RPBE//r²SCAN+rVV10 predicts that the etch step (*O)(*Si)(*SiH)SiH + HCl(g) → (*O)(*SiH)SiHCl + *SiH (HCl breaking the Si-Si back bond; O inserted in one of its back bonds) on Si(100)-(2×1), with one H on each dimer atom (1.18 nm² cell) (remark: not checked against measurements) has a reactant adsorption energy (negative if bound) of 0.20 eV and a reaction energy from separated reactants to product of -0.42 eV.